With r²SCAN+rVV10, we obtain for IrGe4(0001) [P3_121] on TiSi(001) [Pnma] a work of separation W_sep of 2.80 J m-2, a shortest film–substrate distance of 2.42 Å and a contact potential of 0.622 eV.

With r²SCAN, we obtain for NbTiC2 (space group R-3m, no. 166) a K0 of 287 GPa.